Calculated properties

RuAl₂BaO₆ in P2₁/m by PBEsol => enthalpy of formation -2.21 eV/atom
Al₂YLaO₆ in R32 by PBEsol => enthalpy of formation -3.44 eV/atom
TiNiSi4 in P2/c by PBEsol => enthalpy of formation -0.38 eV/atom
Janus SnSSe in P3m1 by LDA => enthalpy of formation -0.40 eV/atom